DFT results

Task: estimate the rev-vdW-DF2 result for solid Ir(thd)3 (molecular crystal (hypothetical), prototype: Sc analogue, space group: C2/c, f.u. per primitive cell: 4, disorder: approximated by an ordered model) (remark: this method missed its lab check on differences between like compounds; this functional's sublimation energies depend on the pseudopotentials).
Answer: ΔE_sub (static, no vibrations) 144.0 kJ mol⁻¹, ΔH_subl at 298 K (est., static energy less 2RT) 139.0 kJ mol⁻¹, intermolecular cohesive energy (molecules fixed in their crystal conformation) 162.0 kJ mol⁻¹ and ΔE_relax (isolated molecule, crystal geometry → optimized geometry) -18.0 kJ mol⁻¹

Q: What does PBE0-D4//rev-vdW-DF2 give for solid C10H30O11Si8 (SMILES C[Si]1(C)O[Si]2(C)O[Si]3(C)O[Si](C)(C)O[Si]4(C)O[Si](C)(O2)O[Si](C)(O1)O[Si](C)(O3)O4) (molecular crystal, space group Pnna, 8 formula units per primitive cell) (remark: the same calculation in rev-vdW-DF2 missed its lab check on differences between like compounds)?
A: The ΔE_sub (static, no vibrations) is 153.6 kJ mol⁻¹, the ΔH_subl at 298 K (est., static energy less 2RT) is 148.6 kJ mol⁻¹ and the van der Waals (D4) contribution to the static-lattice sublimation energy is 175.3 kJ mol⁻¹.

Q: What does rev-vdW-DF2 give for the sublimation Mg2(C9H20NSi)4(s) → Mg2(C9H20NSi)4(g) (C9H20NSi has SMILES C[Si](C)(C)[N-]C1CCCCC1) (molecular crystal in the P-1 structure, primitive cell of 1 formula unit) (remark: this method missed its lab check on differences between like compounds; this functional's sublimation energies depend on the pseudopotentials)?
A: The ΔE_sub (static, no vibrations) is 210.9 kJ mol⁻¹, the ΔH_sub(298 K) is 210.3 kJ mol⁻¹, the intermolecular cohesive energy (molecules fixed in their crystal conformation) is 221.7 kJ mol⁻¹ and the ΔE_relax (isolated molecule, crystal geometry → optimized geometry) is -10.8 kJ mol⁻¹.

Task: estimate the rev-vdW-DF2 result for the sublimation 1/2 Al2(C9H14N2)2(Me)2(s) → AlC10H17N2(g) (C9H14N2 has SMILES CC(C)(C)[N-]Cc1ccc[n-]1) (molecular crystal, space group P21/c, 4 formula units per primitive cell) (remark: this method missed its lab check on differences between like compounds; this functional's sublimation energies depend on the pseudopotentials).
Answer: ΔE_sub (static, no vibrations) 192.7 kJ mol⁻¹ and ΔH_subl at 298 K (est., static energy less 2RT) 187.7 kJ mol⁻¹

Q: What does r²SCAN-D4//rev-vdW-DF2 give for solid Gd(C5HMe4)3 (C5HMe4 has SMILES Cc1c(C)c(C)[cH-]c1C) (molecular crystal, space group R-3, 2 formula units per primitive cell, hypothetical packing copied from the Y analogue) (remark: the same calculation in rev-vdW-DF2 missed its lab check on differences between like compounds)?
A: The ΔE_sub (static, no vibrations) is 133.9 kJ mol⁻¹, the ΔH_sub(298 K) is 129.7 kJ mol⁻¹ and the van der Waals (D4) contribution to the static-lattice sublimation energy is 91.4 kJ mol⁻¹.

Q: What does PBE0-D4//rev-vdW-DF2 give for solid C4H14B2Cl6N2Si2 (SMILES C[Si](C)(Cl)[NH+]1[B-](Cl)(Cl)[NH+]([Si](C)(C)Cl)[B-]1(Cl)Cl) (molecular crystal, space group Pbca, 4 formula units per primitive cell) (remark: the same calculation in rev-vdW-DF2 missed its lab check on differences between like compounds)?
A: The ΔE_sub (static, no vibrations) is 111.1 kJ mol⁻¹, the ΔH_sub(298 K) is 107.5 kJ mol⁻¹ and the van der Waals (D4) contribution to the static-lattice sublimation energy is 111.8 kJ mol⁻¹.